r²SCAN predicts that B [Pnnm, #58] (at 600 K) has a frequency below which heat is carried in 100 nm grains (50%) of 212 cm-1 and a frequency below which heat is carried in 100 nm grains (90%) of 507 cm-1. r²SCAN predicts that FeO6Pt2 [P-31m, #162] (at 600 K) has a frequency below which heat is carried in 100 nm grains (50%) of 100 cm-1 and a frequency below which heat is carried in 100 nm grains (90%) of 330 cm-1. r²SCAN gives BeLa3S7V [P63, #173] (at 600 K) a frequency below which heat is carried in 100 nm grains (50%) of 41 cm-1 and a frequency below which heat is carried in 100 nm grains (90%) of 170 cm-1. r²SCAN predicts that CuNbO8P2 [P21/m, #11] (at 300 K) has a frequency below which heat is carried in 100 nm grains (50%) of 62 cm-1 and a frequency below which heat is carried in 100 nm grains (90%) of 231 cm-1. r²SCAN predicts that Mn2TiS4 [Imma] (at 300 K) has a frequency below which heat is carried in 100 nm grains (50%) of 52 cm-1 and a frequency below which heat is carried in 100 nm grains (90%) of 153 cm-1. r²SCAN predicts that matlockite-type BaClH (at 300 K) has a frequency below which heat is carried in 100 nm grains (50%) of 66 cm-1 and a frequency below which heat is carried in 100 nm grains (90%) of 108 cm-1. r2SCAN+rVV10 gives SrCaTeSe [R3m] (at 600 K) a frequency below which heat is carried in 100 nm grains (50%) of 64 cm-1 and a frequency below which heat is carried in 100 nm grains (90%) of 113 cm-1. r²SCAN gives Sr3ZnPdO6 [R-3c] (at 300 K) a frequency below which heat is carried in 100 nm grains (50%) of 73 cm-1 and a frequency below which heat is carried in 100 nm grains (90%) of 263 cm-1. r²SCAN gives O4ScV [Cmcm, #63] (at 600 K) a frequency below which heat is carried in 100 nm grains (50%) of 102 cm-1 and a frequency below which heat is carried in 100 nm grains (90%) of 359 cm-1. r2SCAN+U predicts that Ca6Ni5O15 [P21, #4] (at 600 K) has a frequency below which heat is carried in 100 nm grains (50%) of 64 cm-1 and a frequency below which heat is carried in 100 nm grains (90%) of 178 cm-1. r²SCAN predicts that AgO8Ta3 [Ibam, #72] (at 300 K) has a frequency below which heat is carried in 100 nm grains (50%) of 120 cm-1 and a frequency below which heat is carried in 100 nm grains (90%) of 586 cm-1. r²SCAN predicts that GdO8RbW2 [C2/c, #15] (at 600 K) has a frequency below which heat is carried in 100 nm grains (50%) of 60 cm-1 and a frequency below which heat is carried in 100 nm grains (90%) of 604 cm-1.